## C₁₅H₁₂N₄O [P1̄]
r2SCAN+rVV10 results
main component V_zz of the EFG tensor at O: 16.6 ×10²¹ V/m²
EFG asymmetry (O): 0.55
absolute value of the nuclear quadrupole coupling constant of oxygen: 10.3 MHz
highest O NQR frequency: 2.93 MHz

## As1 Bi1 Fe1 O5 [P1̄]
r2SCAN+U results
main component V_zz of the EFG tensor at Bi: -72.7 ×10²¹ V/m²
EFG asymmetry (Bi): 0.43
absolute value of the nuclear quadrupole coupling constant of bismuth: 742 MHz
highest Bi NQR frequency: 122 MHz
main component V_zz of the EFG tensor at Fe: 17.4 ×10²¹ V/m²
EFG asymmetry (Fe): 0.18

## WZ InP
r2SCAN+rVV10 results
main component V_zz of the EFG tensor at In: 0.30 ×10²¹ V/m²
EFG asymmetry (In): 0.00
absolute value of the nuclear quadrupole coupling constant of indium: 5.65 MHz
highest In NQR frequency: 0.942 MHz
main component V_zz of the EFG tensor at P: 0.30 ×10²¹ V/m²
EFG asymmetry (P): 0.00

## La1 O4 Pt2 [I4₁/a]
r²SCAN results
main component V_zz of the EFG tensor at La: 6.84 ×10²¹ V/m²
EFG asymmetry (La): 0.00
absolute value of the nuclear quadrupole coupling constant of lanthanum: 34.1 MHz
highest La NQR frequency: 7.30 MHz
main component V_zz of the EFG tensor at O: -10.3 ×10²¹ V/m²
EFG asymmetry (O): 0.74

## C1 Co1 Mg1 Rh2 [P4/mmm]
r²SCAN results
main component V_zz of the EFG tensor at Mg: -0.50 ×10²¹ V/m²
EFG asymmetry (Mg): 0.27
absolute value of the nuclear quadrupole coupling constant of magnesium: 2.40 MHz
highest Mg NQR frequency: 0.710 MHz
main component V_zz of the EFG tensor at Co: -6.37 ×10²¹ V/m²
EFG asymmetry (Co): 0.30

## La1 Sr1 Zn2 [P4/mmm]
r²SCAN results
main component V_zz of the EFG tensor at Sr: 1.94 ×10²¹ V/m²
EFG asymmetry (Sr): 0.00
absolute value of the nuclear quadrupole coupling constant of strontium: 14.3 MHz
highest Sr NQR frequency: 2.39 MHz
main component V_zz of the EFG tensor at La: -0.65 ×10²¹ V/m²
EFG asymmetry (La): 0.00

## MgMnNi2C [P4/mmm]
r²SCAN results
main component V_zz of the EFG tensor at Mg: 0.16 ×10²¹ V/m²
EFG asymmetry (Mg): 0.00
absolute value of the nuclear quadrupole coupling constant of magnesium: 0.766 MHz
highest Mg NQR frequency: 0.230 MHz
main component V_zz of the EFG tensor at Mn: -15.0 ×10²¹ V/m²
EFG asymmetry (Mn): 0.00

## Ge4 Hf4 Ni1 [C2/m]
r²SCAN results
main component V_zz of the EFG tensor at Ni: -4.27 ×10²¹ V/m²
EFG asymmetry (Ni): 0.71
absolute value of the nuclear quadrupole coupling constant of nickel: 16.7 MHz
highest Ni NQR frequency: 9.04 MHz

## As3 Ni4 Sr2 Zn1 [P4̄m2]
r²SCAN results
main component V_zz of the EFG tensor at Sr: 0.80 ×10²¹ V/m²
EFG asymmetry (Sr): 0.21
absolute value of the nuclear quadrupole coupling constant of strontium: 5.92 MHz
highest Sr NQR frequency: 0.983 MHz
main component V_zz of the EFG tensor at Zn: 2.22 ×10²¹ V/m²
EFG asymmetry (Zn): 0.00

## Cu2 Ni1 O6 Pa1 [C2/c]
r2SCAN+U results
main component V_zz of the EFG tensor at Cu: -10.6 ×10²¹ V/m²
EFG asymmetry (Cu): 0.46
absolute value of the nuclear quadrupole coupling constant of copper: 56.2 MHz
highest Cu NQR frequency: 29.1 MHz
main component V_zz of the EFG tensor at Ni: -2.26 ×10²¹ V/m²
EFG asymmetry (Ni): 0.03

## monazite-type CaSeO₄
r²SCAN results
main component V_zz of the EFG tensor at Ca: 2.22 ×10²¹ V/m²
EFG asymmetry (Ca): 0.18
absolute value of the nuclear quadrupole coupling constant of calcium: 2.19 MHz
highest Ca NQR frequency: 0.467 MHz
main component V_zz of the EFG tensor at Se: -1.01 ×10²¹ V/m²
EFG asymmetry (Se): 0.68

## Ga2 Mg1 Pd2 [P4/mbm]
r²SCAN results
main component V_zz of the EFG tensor at Mg: 0.21 ×10²¹ V/m²
EFG asymmetry (Mg): 0.00
absolute value of the nuclear quadrupole coupling constant of magnesium: 1.00 MHz
highest Mg NQR frequency: 0.301 MHz
main component V_zz of the EFG tensor at Pd: -5.26 ×10²¹ V/m²
EFG asymmetry (Pd): 0.07

## MgNi2In [P4/mmm]
r²SCAN results
main component V_zz of the EFG tensor at Mg: -0.54 ×10²¹ V/m²
EFG asymmetry (Mg): 0.00
absolute value of the nuclear quadrupole coupling constant of magnesium: 2.61 MHz
highest Mg NQR frequency: 0.783 MHz
main component V_zz of the EFG tensor at Ni: 0.45 ×10²¹ V/m²
EFG asymmetry (Ni): 0.79

## N6 Sr1 [Fddd]
r²SCAN results
main component V_zz of the EFG tensor at Sr: -2.80 ×10²¹ V/m²
EFG asymmetry (Sr): 0.75
absolute value of the nuclear quadrupole coupling constant of strontium: 20.7 MHz
highest Sr NQR frequency: 3.28 MHz

## La2Rh3AuSn4 [P-4m2]
r²SCAN results
main component V_zz of the EFG tensor at La: 4.39 ×10²¹ V/m²
EFG asymmetry (La): 0.45
absolute value of the nuclear quadrupole coupling constant of lanthanum: 21.8 MHz
highest La NQR frequency: 4.58 MHz

## MgZn4Sn [F-43m]
r²SCAN results
main component V_zz of the EFG tensor at Mg: 0.00 ×10²¹ V/m²
main component V_zz of the EFG tensor at Zn: -2.21 ×10²¹ V/m²
EFG asymmetry (Zn): 0.00
absolute value of the nuclear quadrupole coupling constant of zinc: 6.53 MHz
highest Zn NQR frequency: 1.96 MHz
main component V_zz of the EFG tensor at Sn: 0.00 ×10²¹ V/m²